When sodium at the magnesium position in Cs2Mg3Te4 [Ibam] is calculated with r2SCAN+rVV10, against HSE06's band edges, the E_A − E_V is 0.82 eV, the energy separation between the deepest defect level and the nearest band edge is 0.82 eV, the defect-related photoluminescence (PL) peak energy is 1.83 eV and the classical capture barrier is 1.12 eV.

We ran r2SCAN+rVV10, against HSE06's band edges on As on Se's site in GaSeI [Pca21] and found that its E_A − E_V is 0.92 eV and its energy separation between the deepest defect level and the nearest band edge is 0.92 eV.

We ran r2SCAN+rVV10, against HSE06's band edges on tin at the antimony position in I15Sb4Y [P-1] and found that its E_A − E_V is 1.00 eV, its energy separation between the deepest defect level and the nearest band edge is 1.00 eV, its defect-related photoluminescence (PL) peak energy is 1.26 eV and its classical capture barrier is 0.84 eV.

We ran r2SCAN+rVV10, against HSE06's band edges on silicon at the phosphorus position in Al3GaIn4P8 [P1] and found that its E_A − E_V is 0.49 eV, its energy separation between the deepest defect level and the nearest band edge is 0.49 eV, its photon energy at the acceptor emission maximum is 1.74 eV and its classical capture barrier is 5.87 eV.